First-principles data

collision-limit rate theory on ωB97M-V//ωB97X-D3(BJ) run on gas-phase ligand exchange CuCl + Si(CH3)3(N(CH3)2) → Cu(N(CH3)2) + SiCl(CH3)3 (remark: not checked against measurements; no saddle was found, and the real rate may be far lower; the pair may be trapped as a complex) finished: log10 of an upper limit on the rate constant (cm³ molecule⁻¹ s⁻¹) at 100 °C in the high-pressure limit = -22.5, log10 of an upper limit on the rate constant (cm³ molecule⁻¹ s⁻¹) at 200 °C in the high-pressure limit = -19.5, log10 of an upper limit on the rate constant (cm³ molecule⁻¹ s⁻¹) at 300 °C in the high-pressure limit = -17.6, log10 of an upper limit on the rate constant (cm³ molecule⁻¹ s⁻¹) at 400 °C in the high-pressure limit = -16.2
PBEsol run on single palladium adatom at a close-packed step of Ta(110) (remark: the same calculation in r2SCAN+rVV10 missed its lab check on barriers) finished: upper-terrace diffusion barrier (hopping) = 0.554 eV, edge-diffusion activation barrier at the lower step edge (hop mechanism) = 0.512 eV, descent saddle-point energy for the hop mechanism, relative to the upper-edge adsorption site = 1.143 eV, Ehrlich-Schwoebel (ES) barrier, hopping mechanism, as descent saddle minus terrace saddle = 0.735 eV, step-descent barrier by exchange, from the upper step edge = 1.074 eV, saddle-point energy for step descent by exchange relative to the terrace-diffusion saddle point = 0.666 eV
harmonic transition-state theory on RPBE//rev-vdW-DF2 run on reaction Mo((CH₃)₃CN)2(N(CH₃)₂)2* → Mo((CH₃)₃CN)2(N(CH₃)₂)* + N(CH₃)₂* on Mo(321) precovered with 16.2 B per nm², slab cell with a surface area of 1.67 nm² (remark: an adsorbed state may be short-lived; may be too fast, as any rise to the separated fragments isn't counted) finished: decadic logarithm of the forward rate coefficient in s⁻¹ at 200 °C = 11.3, decadic logarithm of the forward rate coefficient in s⁻¹ at 300 °C = 11.6, decadic logarithm of the forward rate coefficient in s⁻¹ at 400 °C = 11.9
r2SCAN run on B on Si's site with added H near the interface of pseudomorphic Si0.75Ge0.25 on Si(001), 0.7 Å into the Si0.75Ge0.25 from interface 1 (remark: one site in one model; not checked against measurements) finished: E_bind(H) (relative to the isolated atom, εF at the VBM of Si₀.₇₅Ge₀.₂₅, positive if exothermic) = 1.92 eV, hydrogen binding energy referenced to the isolated atom (Fermi energy at the center of the Si₀.₇₅Ge₀.₂₅ bandgap, positive if favorable) = 1.63 eV, binding energy relative to an isolated H atom with the Fermi level at the conduction band minimum of Si₀.₇₅Ge₀.₂₅ (positive = bound) = 1.35 eV